DFT results

strontium thioaluminate (space group Cccm) was studied in r2SCAN meta-GGA, where its calculated least direct gap equals 4.38 eV.
Within r2SCAN meta-GGA, mercury cadmium sulfide (Hg2CdS3) (space group Cc) is found to have a volume of 26 Å³ per atom.
Within r2SCAN meta-GGA, palladium indium germanide (Pd8InGe2) (space group Immm) is found to have a resistivity at 300 K of a square wire 8 nm wide in r2SCAN, with any correction for spin-orbit coupling of 21.5 μΩ cm, a Drude lifetime of the electrons at 300 K in r2SCAN, with any correction for spin-orbit coupling of 17.6 fs, a phonon-limited resistivity at 77 K by Ziman's formula in r2SCAN, with any correction for spin-orbit coupling of 2.20 μΩ cm, a plasma energy in r2SCAN, with any correction for spin-orbit coupling of 4.94 eV, a rise of the phonon-limited resistivity with temperature at 300 K in r2SCAN, with any correction for spin-orbit coupling of 0.349 % per K and a ratio of the highest to the lowest resistivity by direction in r2SCAN, with any correction for spin-orbit coupling of 1.62.
Within r2SCAN meta-GGA, silver tetrathiophosphate (space group Pmn21) is found to have a density of 4.66 g/cm³, an energy above competing phases of -21 meV/atom and a cohesive energy of 3.24 eV/atom.
Within r²SCAN, from the Fermi surface, the Sr-Zn-Al compound Sr2Zn2Al (space group Immm) is found to have a mean plasma frequency of 4.29 eV.
Sc5Rh4Si6 (space group Immm) was studied in r²SCAN+rVV10, where its volume equals 16 Å³ per atom.
Within r2SCAN meta-GGA, CuAg (space group P4/mmm) is found to have a shear modulus of 38 GPa and a Young's modulus of 103 GPa.
Ba3WO6 (space group Fm-3m) was studied in r2SCAN meta-GGA, where its mean electron effective mass equals 0.70 electron masses.